DFT results

With r2SCAN+U, we obtain for LiMnO2 (C2/c) a net magnetic moment of 0.0 μB/atom.

Calculations on CuSc2TaN4 (P-3m1) with r2SCAN yield a net magnetic moment of 0.0 μB/atom.

With HSE06, we obtain for Ca2AlVO6 (No. 9) a computed band gap of 2.7 eV.

Calculations on Mn3B2N (No. 65) (double counting: fixed, bands: pbesol, kelvin: 600) with PBEsol+DMFT at 600 K with a fixed double counting yield a magnetic ions' share of the states at the poorer edge of the gap by DMFT, taken as 0 if there is no gap or a wide band sets it of 0.00 %.

With r2SCAN, we obtain for TiNb2Fe6Sn3 (No. 71) a volume of 15 Å³/atom.

Calculations on BiSc3O6 (No. 57) with r2SCAN+rVV10 yield a net magnetic moment of 0.0 μB/atom.

Calculations on SrCrCoPdP3 (Pnma) with PET-OMat, harmonic, on a structure that the potential relaxed and DFT didn't yield a lowest optical phonon at Γ (negative if imaginary) by a learned potential of 34 cm⁻¹, a highest phonon at Γ without the LO shift by a learned potential of 378 cm⁻¹, a lowest phonon among the waves that double the cell (negative if imaginary) by a learned potential of -14 cm⁻¹, a most imaginary phonon (negative, or 0 if there is none) by a learned potential of -14 cm⁻¹ and a top of the phonon spectrum by a learned potential of 386 cm⁻¹.

With r2SCAN, we obtain for FeCoSb2 (No. 164) a bulk modulus of 103 GPa.

With r2SCAN, we obtain for the (110) surface of FeCo2B (Pnma) a surface energy of 2.5 J/m2.

Calculations on Ni2SiO5 (No. 6) with r2SCAN+U yield a formation energy of -1.8 eV/atom.

Calculations on VOF (No. 31) with r2SCAN+U yield a computed least direct gap of 0.84 eV.

Calculations on Co2GeAs (P-6m2) (double counting: fixed, bands: pbesol, kelvin: 600) with PBEsol+DMFT at 600 K with a fixed double counting yield a magnetic ions' share of the states at the poorer edge of the gap by DMFT, taken as 0 if there is no gap or a wide band sets it of 0.00 %.

With r2SCAN+rVV10, we obtain for Sc2Pd5Bi3 (No. 156) a volume of 21 Å³/atom.

Calculations on Mg3MnFe4Mo4O16 (No. 12) with r2SCAN+U yield a net magnetic moment of 0.0 μB/atom.

With r2SCAN+rVV10, we obtain for Lu3O4 (No. 2) a computed least direct gap of 0.33 eV.

With r2SCAN, we obtain for Nb3MnC (No. 129) a volume of 15 Å³/atom.

Calculations on VPd5 (No. 141) with r2SCAN yield a density of 11.00 g/cm³, an energy above competing phases of -7 meV/atom, a cohesive energy of 4.42 eV/atom and a states at Fermi level of 0.99 per eV per atom.

With r2SCAN+rVV10, we obtain for In4As2S3 (No. 194) a net magnetic moment of 0.0 μB/atom.

Calculations on LiFe3O2Cl6 (P-3m1) with r2SCAN+U+rVV10 yield a formation energy of -1.3 eV/atom.

With r2SCAN+rVV10, we obtain for Mn2Te2Se (P63/mmc) a largest atomic moment of 4.11 μB, a magnetisation of 0.79 T, a size of the spin polarisation at Fermi level of 97 % and a lead of parallel spins over the best other order of 40 meV per magnetic atom.

Calculations on BiCrO3 (R3c) with HSE06 yield a computed least direct gap of 3.70 eV.

With r2SCAN+U, we obtain for Y2Cu9O12 (P42/mmc) a density of 6.13 g/cm³.

With r2SCAN, we obtain for KBaRuH6 (No. 119) a density of 3.57 g/cm³, an energy above competing phases of 105 meV/atom and a cohesive energy of 2.95 eV/atom.

Calculations on Ta3BN (No. 63) with r2SCAN yield a formation energy of -0.9 eV/atom.

With r2SCAN, we obtain for Sr5GeAs2 (No. 14) a volume of 33 Å³/atom.

Calculations on NbOsIr (No. 141) with r2SCAN yield a formation energy of -0.5 eV/atom.

Calculations on ordered GeSe0.5S0.5 (No. 26) with r2SCAN, of the electrons alone, at long wavelengths yield a refractive index of 3.440 and a birefringence of 0.124.

With r2SCAN, we obtain for NiInC (No. 156) a net magnetic moment of 0.0 μB/atom.

With HSE06, we obtain for CaFe2O4 (No. 166) a computed least direct gap of 3.22 eV. Experimentally, CaFe2O4 (Pnma) has a band gap of 1.9 eV (p-type).

Calculations on Cu2RuO4 (P-1) with r2SCAN yield a density of 6.21 g/cm³, an energy above competing phases of 204 meV/atom and a cohesive energy of 4.38 eV/atom.

Calculations on Fr3KPt2BiSb3 (No. 31) with r2SCAN+rVV10 yield a shear modulus of 9 GPa and a Young's modulus of 23 GPa.

With r2SCAN+U, we obtain for CaCo3Fe8O16 (No. 160) a volume of 11 Å³/atom.